Calculated properties

We ran GGA-PBEsol on the band of the umbrella of CH3 bonded to Si (3 modes per cell) at the reacting site after the step N-H* + SiMe3(NMe2) → N-SiMe3* + HNMe2 on β-Si3N4(10-10) with 4.5 NH2 and 4.5 NH per nm² (1.3 nm² cell) (remark: not checked against measurements; the product may have lower forms; rough, from few k-points) and found that its IR band intensity per simulation cell (sum over both field directions parallel to the surface) is 110 km/mol. We ran HSE on Ru on Al's site in wurtzite AlN in P63mc (charge +2, spin 1/2, about Cs symmetry, nucleus: Al with 4 N at 1.85 to 2.01 Å, 3.03 Å from the atom with the most spin) (remark: the isotropic part lacks core polarization) and found that its smallest-magnitude principal component of A(²⁷Al) is 14.5 MHz, its ²⁷Al principal hyperfine constant Aii (middle in magnitude) is 15.0 MHz and its principal ²⁷Al hyperfine coupling of largest magnitude is 24.3 MHz.